According to GGA-PBEsol, Y3Zn2CdIn6 (No. 12) (-1% uniaxial strain along [010]) has an average DOS within approximately ±0.4 eV of the Fermi level of 0.356 states/eV per atom, an E(ε) − E(0) of 0.766 meV per atom and a stress along the uniaxial loading direction (positive for tension) of -1.198 GPa.

At the GGA-PBEsol level, V3Cr2W7 (No. 71) shows an average DOS within approximately ±0.4 eV of the Fermi level of 0.512 states/eV per atom.

According to GGA-PBEsol, BeCu2GeSe4 (I-42m) has an average DOS within approximately ±0.4 eV of the Fermi level of 0.188 states/eV per atom, a GH of 32.34 GPa, an E_VRH of 84.52 GPa, a c11 of 98.54 GPa, a c12 of 57.02 GPa and a c13 of 59.83 GPa.

According to optB88-vdW, HfZrPt2Se4Te4 (No. 12) has an average DOS within approximately ±0.4 eV of the Fermi level of 0.269 states/eV per atom.

According to r2SCAN meta-GGA, Rh10SnPb (No. 12) (-1% uniaxial strain along [100]) has an average DOS within approximately ±0.4 eV of the Fermi level of 1.174 states/eV per atom, an E(ε) − E(0) of 0.897 meV per atom and a stress along the uniaxial loading direction (positive for tension) of -2.054 GPa.

At the HSE06 hybrid DFT level, SnPb5Si2 (No. 82) shows an average DOS within approximately ±0.4 eV of the Fermi level of 0.123 states/eV per atom.

According to r2SCAN meta-GGA, RuGa2 (No. 123) has an average DOS within approximately ±0.4 eV of the Fermi level of 0.365 states/eV per atom, a Γ-point frequency of the computational cell's topmost phonon branch of 318.9 cm^-1, a direction-averaged Drude plasma frequency of 6.635 eV, a Drude plasma frequency for light polarized in the basal plane of 6.915 eV, an unscreened plasma frequency along c of 6.036 eV and a direction-averaged ρλ of 10.22 10⁻¹⁶ Ω m².

According to r2SCAN+rVV10, Y2Zn4Al3Ga (C222) has an average DOS within approximately ±0.4 eV of the Fermi level of 0.244 states/eV per atom and an energy relative to the composition-weighted average of YZn2Ga2 and YZn2Al2 in their I4/mmm forms of -0.597 meV per atom.